Calculated properties

HBr/chlorinated rutile-TiO₂(110) (Cl_t 2.6 nm⁻², Cl_br 2.6 nm⁻²), 0.87 intact molecules per nm²
functional: rev-vdW-DF2//r2SCAN+rVV10
remark: not checked against measurements; depends on the slab's thickness; at best metastable, as a reacted form is lower in r2SCAN+rVV10
E_ads (negative for stable adsorption): -0.48 eV

RuTi in Pm3̄m, W-on-Ru substitution (W(Ru))
functional: r²SCAN
remark: not checked against measurements
W impurity formation energy, referenced to bulk W and bulk Ru: 1.61 eV

adsorbed SiCl₂I₂ on Si-terminated Mo₃Si(110)
functional: r2SCAN+rVV10//rev-vdW-DF2
remark: the same calculation in rev-vdW-DF2 missed its lab check on binding energies
G_ads (harmonic), 10 Pa, 200 °C: -0.69 eV
G_ads (harmonic), 10 Pa, 300 °C: -0.41 eV
G_ads (harmonic), 10 Pa, 400 °C: -0.15 eV

In in place of one Mo atom in the top plane of the stepped Mo(321) surface
functional: BEEF-vdW on rescaled rev-vdW-DF2 geometries
remark: the same calculation in rev-vdW-DF2 missed its lab check on pure metals
substitution energy of In for Mo (In referenced to gas-phase InH₃ minus 3/2 H₂, Mo to solid Mo): -3.32 eV
energy of segregation from the corresponding site 4.0 Å deep to this site (negative if favorable): -2.40 eV

InGaZnO4 in P2/m, Si on Ga's site next to interstitial O, Ga and Zn ordered in rows, charge 0, spin 1/2, about C1 symmetry
functional: r2SCAN on HSE06 geometries
remark: this charge is never the stable one
combined contribution of all gallium atoms to the net spin magnetisation: 0.00 electrons
combined contribution of all indium atoms to the net spin magnetisation: 0.00 electrons
combined contribution of all oxygen atoms to the net spin magnetisation: 1.00 electrons
combined contribution of all silicon atoms to the net spin magnetisation: -0.01 electrons
combined contribution of all zinc atoms to the net spin magnetisation: 0.01 electrons

HfSiO₄ glass, one Ne atom, at rest in the deepest energy well of a single cell, centered 2.7 Å from the closest atom of the undisturbed matrix, with a closest contact of 2.73 Å between Ne and O
functional: r2SCAN+rVV10
remark: a learned potential made the glass
q_Bader(Ne): -0.02 e
displacement of the most displaced atom of the amorphous host: 0.03 angstrom
E_strain (glass): 0.00 eV

CH₃Cl adsorbed on the Si/Ti-terminated Ti₅Si₃(0001) surface
functional: rev-vdW-DF2
remark: this method missed its lab check on binding energies; the program warned about an electronic state; some starts fell apart, so it may be short-lived
G_ads (harmonic), 10 Pa, 200 °C: 0.34 eV
G_ads (harmonic), 10 Pa, 300 °C: 0.56 eV
G_ads (harmonic), 10 Pa, 400 °C: 0.78 eV

hafnium oxide in P2₁/c, monoclinic baddeleyite phase, a < b < c, β = 100°, [100] tension, all other stress components relaxed
functional: r²SCAN
remark: on a k-mesh that may miss the band edges
computed band gap at 10% tensile strain: 3.98 eV
computed band gap at 11.2% tensile strain: 3.89 eV
computed band gap at 11.6% tensile strain: 3.92 eV

O-transfer step from adsorbed HCOO to the Ir(211) surface, HCOO* → HCO* + O*
functional: harmonic transition-state theory on r2SCAN+rVV10//rev-vdW-DF2
remark: the same calculation in rev-vdW-DF2 missed its lab check on barriers
log10 of the forward rate constant in s⁻¹ at 200 °C: -1.9
log10 of the forward rate constant in s⁻¹ at 300 °C: 0.5
log10 of the forward rate constant in s⁻¹ at 400 °C: 2.3
log10 of the reverse reaction rate per site in s⁻¹ at unit coverages and 300 °C: 0.2

Fe + Ni system (two neutral atoms in free space), minimum-energy electronic state among those found
functional: scalar-relativistic r2SCAN
excitation energy from the lowest to the next electron configuration found at 0.8 Å: 0.47 eV
excitation energy from the lowest to the next electron configuration found at 0.9 Å: 0.23 eV
excitation energy from the lowest to the next electron configuration found at 1 Å: 0.17 eV
excitation energy from the lowest to the next electron configuration found at 1.1 Å: 0.17 eV
excitation energy from the lowest to the next electron configuration found at 1.2 Å: 0.18 eV
excitation energy from the lowest to the next electron configuration found at 1.3 Å: 0.39 eV

Si(001)/SiO₂/HfO₂ structure with aluminum incorporated in the gate dielectric, model's 6 O atoms bonded to two Hf and one Al in the amorphous HfO2 in a stack
functional: PBEsol on HSE06 geometries
remark: atoms' shifts narrowly missed their lab check; one small model of the interface; includes this model's interface dipole
initial-state ⟨ΔBE⟩ of O 1s vs. the interior average of the amorphous SiO₂ on top of the channel: 0.43 eV
min. initial-state O 1s CLS w.r.t. the average BE within a-SiO₂ on the upper channel face: 0.19 eV
maximum O 1s BE shift without core-hole relaxation, w.r.t. the mean inside the a-SiO₂ on the channel's top side: 0.83 eV

[GeF₂(OH)₂(H₂O)₂] in aqueous solution, octahedral, S = 0
functional: B3LYP-D4/C-PCM with no outer waters
internuclear distance of the Ge–F bond: 1.814 angstrom
d(Ge–OH): 1.814 angstrom
length of the Ge–O(aqua) bond: 2.103 angstrom

gaseous Ru(EtCp)Me⁻, doublet, anion of: (ethylcyclopentadienyl)(methyl)ruthenium
functional: ωB97X-D3(BJ)
remark: a ground state's spin is unsure
min. Ru-C distance (centre to ligand): 2.095 angstrom
longest center-to-ligand Ru–C distance: 2.329 angstrom
C-Ru-EtCp angle: 143 degrees

fluorinated bixbyite In2O3(111), with 3.4 F per nm², reaction In* + 3 F* + 2 H(Me2amd)(g) → In vacancy + InF(Me2amd)2(g) + 2 HF(g) (Me2amd = N,N'-dimethylacetamidinate) at a top In atom (originally bonded to 3 O and 3 F), 1.78 nm² cell
functional: rev-vdW-DF2//r2SCAN+rVV10
remark: r2SCAN+rVV10 missed its lab check on which materials etch
energy of the overall reaction per atom removed: 4.80 eV

silicon carbide in P6₃mc, substitutional S on the C site at the (4,2) single Shockley stacking fault on the (0001) plane, 6H stacking, Zhdanov indices ordered towards the Si face, total charge 0 e
functional: PBEsol on r2SCAN geometries
remark: not checked against measurements; the charge may not stay on the guest; a lower structure may be missing
E_seg at the site nearest the fault plane, negative for binding: -0.056 eV
segregation energy at the lowest-energy site near the fault (negative = bound): -0.391 eV

gaseous TaCl4(dmae), name: tetrachloro(2-dimethylaminoethoxo)tantalum
functional: ωB97M-V//ωB97X-D3(BJ)
Cl 3p character of the orbital vacated on vertical ionization: 98 %
hole-orbital RMS radius (vertical ionisation): 2.3 angstrom

a-InGaZnO (In:Ga:Zn = 4:2:3), O atom (bonded to 1 In, 1 Ga and 1 Zn; 3.94 Å from the defect) at interstitial H (charge +1; as a hydroxyl; nearest metals Zn at 2.3 Å, Zn at 2.4 Å, In at 2.7 Å, In at 2.8 Å and Ga at 2.9 Å)
functional: HSE06 on r2SCAN geometries
remark: such values missed their lab check; a learned potential made the glass; the structure isn't a minimum in HSE06; includes a lasting rearrangement of the glass
oxygen-17 quadrupolar coupling C_Q: 4.59 MHz

second transition state for cleavage of the Si–N bond in the SiCN cluster model Si(CH₃)(OH)₂-NHSiH₃ by HF₂⁻ in water, 3 further explicit waters, etchant at 1 mol/L, associative path; at this point: Si-N breaks
functional: ωB97M-V/SMD//B3LYP-D4
Wiberg bond order (WBO) of the silicon–nitrogen bond to the leaving group: 0.20
intrinsic atomic orbital (IAO) charge on the Si center: 1.83 e
IAO charge on the leaving N: -0.99 e

oxygen interstitial (O_i) in a-In-Ga-Zn-O with In:Ga:Zn = 1:4:1, at a site where it rests at charge 0 as a peroxide ion, with O bonded to Zn at 1.96 Å, Ga at 2.08 Å, and O bonded to Ga at 1.88 Å, Zn at 2.08 Å, Fermi level at the conduction band minimum, against ½O2
functional: DD-PBE0
remark: a learned potential made the glass; not checked against measurements, and a related check on crystals missed; one site in one model
defect formation energy E^f[X^q] for q = 0: 0.69 eV
defect formation energy E^f[X^q] for q = -2: -1.90 eV

gas-phase protolysis Ir(acac)(CO)2 + HCOOH → Ir(HCOO)(CO)2 + Hacac, Hacac: acetylacetone (enol), acac: acetylacetonate
functional: PBE0-D3(BJ)//ωB97X-D3(BJ)
remark: the same calculation in ωB97M-V missed its lab check on transition metals' reaction enthalpies
ΔH_rxn at 298 K: 50.5 kJ/mol

2H-WSe2 in P63/mmc, Pd on W's site, with the pure elements as reservoirs
functional: HSE06
remark: a hybrid suits this metal reservoir poorly; not checked against measurements
formation energy with the Fermi level at midgap: 3.70 eV
q minimizing the formation energy E_f(q) at EF = Eg/2 above the VBM: -1 e
defect formation energy ΔHD,q (q = +1, EF = EV): 3.52 eV
defect formation energy ΔHD,q (q = 0, EF = EV): 3.72 eV
defect formation energy ΔHD,q (q = -1, EF = EV): 4.46 eV
defect formation energy ΔHD,q (q = -2, EF = EV): 5.90 eV

the gas-phase dissociative electron attachment e⁻ + acac → CH3CCHC(O)CH3⁻ + O, parent molecule: the neutral radical of the acetylacetonato ligand
functional: ωB97M-V//ωB97X-D3(BJ)
remark: not checked against measurements
thermochemical onset at 0 K: 4.02 eV

layer of Cl* adatoms on Si-terminated HfSi(210) (axis convention b < c < a), A = 1.07 nm²
functional: r2SCAN+rVV10//rev-vdW-DF2
remark: not checked against measurements
adlayer formation energy per adsorbate at 0.9/nm², with gas-phase Cl₂ as the reference state: -2.79 eV
adlayer formation energy per adsorbate at 3.7/nm², with gas-phase Cl₂ as the reference state: -2.70 eV
adlayer formation energy per adsorbate at 5.6/nm², with gas-phase Cl₂ as the reference state: -2.52 eV
adlayer formation energy per adsorbate at 7.5/nm², with gas-phase Cl₂ as the reference state: -2.41 eV

thermal ALD of TiAl on Al-terminated γ-TiAl(110) from TiF4, then Al(CH3)3, doses: 10 Pa for 2 s then 100 Pa for 10 s, with 5 s purges
functional: a mean-field microkinetic model on r2SCAN+rVV10//rev-vdW-DF2 (worse than guessing on published processes)
remark: this model missed its lab check; saturation is unsure, as dense layers rebuild the surface; the slab's lower magnetic state isn't used; no growth of TiAl, with solid TiC favoured; that may be false, as this functional puts deposition too far uphill; not yet steady
net per-cycle Al growth at 200 °C: 0.046 atoms/nm²
net per-cycle Ti growth at 200 °C: 0.045 atoms/nm²

P21/c ZrO₂, +1% biaxial strain relative to the polar phase's (001) plane, lowest-energy orientation for this phase
functional: r²SCAN
remark: not checked against measurements
relative energy with respect to the ferroelectric Pca2_1 film: -46.0 meV per formula unit

a-SiO₂ with a surface OH coverage of 4.1 per nm², reaction O-H* + HfCpCl3 → O-HfCl3* + CpH (HfCpCl3 = trichloro(cyclopentadienyl)hafnium) at a full inhibitor layer of bis(dimethylamino)dimethylsilane (bound by SiMe2(NMe2)2 + H* → SiC4H12N* + C2H7N; 2.1 per nm²), supercell area of 1.45 nm²
functional: rev-vdW-DF2//r2SCAN+rVV10
remark: not checked against measurements; an unconfirmed saddle; one patch of a glass that a learned potential made; the slab has a lower form
transition-state energy referenced to the reactants at infinite separation: 1.46 eV
reaction barrier from the adsorbed state: 2.17 eV
ΔETS, inhibited minus uninhibited surface, each at its best site: 1.29 eV

Ag-substituted tetragonal WSi₂(112) (Si-terminated, one Si → Ag, site depth 4.4 Å)
functional: RPBE on rescaled rev-vdW-DF2 geometries
remark: the same calculation in rev-vdW-DF2 missed its lab check on pure metals
reaction energy ΔE for host + Ag(s) → Ag-substituted host + Si(s): 3.00 eV

polar orthorhombic (Pca21) ZrO2 with Ge on 3.12% of the cation sites and uncompensated vacancies on 1.56% of the O sites, stress-free, one quasi-random Zr31GeO63 cell, uniform polarization reversal through the tetragonal structure
functional: r²SCAN
remark: not checked against measurements
ferroelectric switching barrier: 32.6 meV per formula unit
energy of the switched state relative to the initial state, with the dopant sites unchanged: 25.2 meV per formula unit
½ΔP on switching, c-axis component: 45.1 μC cm⁻²

wurtzite-type AlN substituted with beryllium on 12.5% of the cation sites and compensating nitrogen vacancies on 4.17% of the nitrogen sites, 0 GPa, Al₄₂Be₆N₄₆ quasirandom supercell, single configuration
functional: r2SCAN+rVV10
longitudinal acoustic velocity along c (open circuit): 10.92 km s⁻¹

bare Al(111) surface, recoil ejection of Al from the surface, kick 50° from the outward normal at a random open azimuth to the Al atom, which has 9 Al-Al bonds to the surface and is outermost, 0.83 nm² cell at 0 K
functional: r²SCAN
remark: this method missed its lab check on differences between elements' cohesive energies
energy required to fully detach neutral Al without re-optimisation of any atomic positions: 4.20 eV

clean GaN(101̄0) surface, Cl atom (in ClH2Si; bonded to Si, and to Ga of the surface) of reacted SiH2Cl2 (split into ClH2Si (on Ga and N) and Cl (on Ga)), adsorbate coverage of 1.01 per nm²
functional: HSE06 ΔSCF on r2SCAN+rVV10 geometries
remark: its lab check passed, but had no case like this; other products may be lower
EB(Cl 2p3/2) (adsorbate-free surface E_vac = 0, calibrated to one experimental line): 205.08 eV

gas-phase reaction Zr(N(CH3)2)4 + HOSiH2OSiH2OH → Zr(OSiH2OSiH2OH)(N(CH3)2)3 + HN(CH3)2, path: proton relay through the neighboring OH; second reactant: a molecular model of a pair of neighbouring silanols; surface modeled: silica
functional: ωB97M-V//ωB97X-D3(BJ)
Eckart κ(T) for the highest transition state at T = 100 °C: 1
Eckart κ(T) for the highest transition state at T = 200 °C: 1
Eckart κ(T) for the highest transition state at T = 300 °C: 1
Eckart κ(T) for the highest transition state at T = 400 °C: 1